Computed values

compound; space group; theory; calculated band gap Eg [eV]
TiTcIrSn; F-43m; DFT (r2SCAN); 0.16
C9H14N2O6; P21; r²SCAN+rVV10; 4.72
C12H8CuIN4; P-1; hybrid DFT (HSE06); 2.33
C2H6N8O3; P-1; hybrid DFT (HSE06); 2.96
LiCr2PaO8; I-4m2; hybrid DFT (HSE06); 2.29
Ag5In; P-62m; DFT (r2SCAN); 0.00
BaZrP2; R-3m; r²SCAN+rVV10; 0.00
CoGeSe; P21; DFT (r2SCAN); 0.40
Ba2U(SH)S4; Cmc21; hybrid DFT (HSE06); 2.34
Cs3Rb4NaBr8; R-3m; hybrid DFT (HSE06); 5.30
Cs2Fe2O(PO4)2; P-1; hybrid DFT (HSE06); 4.34
Ba2GdRuO6; Fm-3m; DFT (r2SCAN); 0.93
Ra3MgTa2O9; P-3m1; DFT (r2SCAN); 3.95
Ba2Cr2OSe2F2; I4/mmm; hybrid DFT (HSE06); 1.55
Li2FeF6; P42/mnm; r²SCAN+U; 0.87
TiH2I3; P63/mmc; hybrid DFT (HSE06); 2.17